Computed values

a single Ru adatom at a B step (with a triangular microfacet), with In in every third site of its edge, of Ru(0001) | DFT-PBEsol (remark: the adatom is metastable, as it's lower once it enters or rearranges the surface; functionals disagree on its spin; the added element's arrangement is assumed) | distance to the nearest Ru atom at the step's foot 2.47 angstrom | Bader charge at the step's foot -0.06 e | magnitude of the Hirshfeld-partitioned spin moment at the step foot 0.00 μ_B
Ru(EtCp)2 adsorbed on bare Ta(110), coverage 0.81 per nm², reacted: split into RuC14H17 (on Ta) and H (on Ta), 3 Ru-C and 1 C-H bonds opened | rev-vdW-DF2 (remark: the same calculation in r2SCAN+rVV10 missed its lab check; other products may be lower) | adsorption energy of the reacted state relative to the gas-phase molecule (negative if exothermic) -3.80 eV